Crystal	System	Method	Shortest adsorbate–surface H–Ge distance [Å]	Largest Si-H bond length change, adsorbed minus free molecule [Å]
SiH₄ on a clean germanium (100) surface, p(2×2) reconstruction with asymmetric (buckled) dimers	undissociated, 0.78 molecules/nm²	r2SCAN+rVV10	2.02	0.053